The Sn-H pair (Sn_Si–H_i) in diamond cubic silicon (charge 0, spin 1/2, about C3v symmetry, nucleus: H with 1 Si at 1.56 Å, part of the defect, 4.39 Å from the atom with the most spin) was studied in DD-PBE0 on HSE06 geometries (remark: this charge is never the stable one; sensitive to the k-mesh), where its net spin on the atom (in its Voronoi cell) equals 0.064 electrons.

Within DD-PBE0 on HSE06 geometries, Se incorporated on the O sublattice in alpha-quartz silica (charge +1, spin 1/2, about C1 symmetry, nucleus: Se with 2 Si at 2.28 to 2.30 Å, part of the defect and with the most spin) is found to have a net spin on the atom (in its Voronoi cell) of 0.847 electrons.

The P-C pair (P_Si–C_i) in 4H-silicon carbide (P63mc) (4H polytype, charge 0, spin 1/2, on the hexagonal site of Si, about Cs symmetry, nucleus: Si with 5 C at 1.86 to 2.21 Å, 2.21 Å from the atom with the most spin, mean of 2 alike) was studied in hybrid DFT (HSE06), where its net spin on the atom (in its Voronoi cell) equals 0.034 electrons, its net s spin on the atom (in its PAW sphere) equals 0.005 electrons, its net p spin on the atom (in its PAW sphere) equals 0.003 electrons and its net d spin on the atom (in its PAW sphere) equals 0.013 electrons.

Within PBEsol on HSE06 geometries, the vacancy-H pair (V_Zn–H_i) in IGZO (InGaZnO4) (P2/m) (Ga and Zn ordered in rows, charge 0, spin 1/2, about C1 symmetry, nucleus: Ga with 4 O at 1.82 to 1.88 Å, 2.69 Å from the atom with the most spin) (remark: this charge is never the stable one) is found to have a net spin on the atom (in its Voronoi cell) of -0.002 electrons.

Interstitial H in 3C-gallium phosphide (charge 0, spin 1/2, about C3v symmetry, nucleus: P with 4 Ga at 2.35 to 2.36 Å, 4.52 Å from the atom with the most spin, mean of 6 alike) was studied in PBEsol on HSE06 geometries (remark: this charge is never the stable one), where its net spin on the atom (in its Voronoi cell) equals 0.007 electrons.

Interstitial C in zinc blende SiGe (an ordered alloy, charge +1, spin 1/2, about C2v symmetry, nucleus: Ge with 1 C at 1.88 Å and 2 Si at 2.33 Å, 1.88 Å from the atom with the most spin) was studied in hybrid DFT (HSE06) (remark: sensitive to the k-mesh), where its net spin on the atom (in its Voronoi cell) equals -0.002 electrons, its net s spin on the atom (in its PAW sphere) equals -0.004 electrons, its net p spin on the atom (in its PAW sphere) equals -0.014 electrons and its net d spin on the atom (in its PAW sphere) equals 0.014 electrons.

Interstitial Si in β-silicon nitride (charge +3, spin 1/2, about Cs symmetry, nucleus: Si with 3 N at 1.74 to 1.93 Å and 1 Si at 2.46 Å, part of the defect and with the most spin) was studied in r²SCAN on HSE06 geometries, where its net spin on the atom (in its Voronoi cell) equals 0.567 electrons.

An O vacancy in ferroelectric orthorhombic hafnium oxide (charge -1, spin 1/2, on the O site with 4 Hf at a mean 2.18 Å, about C1 symmetry, nucleus: Hf with 6 O at 2.08 to 2.40 Å, with the most spin) was studied in r²SCAN on HSE06 geometries (remark: the electron may be partly the host's own), where its net spin on the atom (in its Voronoi cell) equals 0.223 electrons.

Within PBEsol on HSE06 geometries, Fe incorporated on the Ti sublattice in rutile (titanium dioxide) (charge -2, spin 2, about D2h symmetry, nucleus: Fe with 6 O at 2.04 to 2.10 Å, part of the defect and with the most spin) is found to have a net spin on the atom (in its Voronoi cell) of 3.550 electrons.

Within PBEsol on HSE06 geometries, N on O's site in Si2N2O (Cmc21) (charge 0, spin 1/2, about Cs symmetry, nucleus: Si with 1 O at 1.62 Å and 3 N at 1.72 to 1.73 Å, 3.14 Å from the atom with the most spin, mean of 2 alike) is found to have a net spin on the atom (in its Voronoi cell) of 0.000 electrons.

Within r²SCAN on HSE06 geometries, an oxygen divacancy (V_O–V_O) in monoclinic zirconia (charge -1, spin 1/2, on the O site with 4 Zr at a mean 2.21 Å and the O site with 4 Zr at a mean 2.21 Å, about Ci symmetry, nucleus: Zr with 6 O at 2.05 to 2.26 Å, 3.46 Å from the atom with the most spin, mean of 2 alike) is found to have a net spin on the atom (in its Voronoi cell) of 0.017 electrons.